| formula | case | functional | zero-point vibrational energy (ZPVE) correction to the barrier height from the adsorbed state [eV] | ZPE correction to E_TS (referenced to the separated reactants) [eV] | zero-point contribution to the adsorption energy of the reactant [eV] | zero-point vibrational energy (ZPVE) contribution to the reaction energy from isolated reactants to product [eV] |
|---|---|---|---|---|---|---|
| hydrogen-terminated silicon (110) with one Si-H bond per top-layer atom | etch step (*Si)(*SiH)SiF2 + HCl(g) → (*Si)SiClF2 + *SiH2 (HCl breaking the Si-Si chain bond; once the site has reacted with 1 HF), 1.25 nm² slab model | r2SCAN+rVV10 | -0.06 | -0.02 | 0.04 | 0.08 |
| bare α-quartz SiO2(0001), closed by siloxane bridges | etch step (*O)4Si + H2O(g) → (*O)3Si(OH) + *OH (H2O breaking the Si-O back bond), 1.44 nm² slab model | r2SCAN+rVV10 | 0.02 | 0.06 | 0.04 | 0.10 |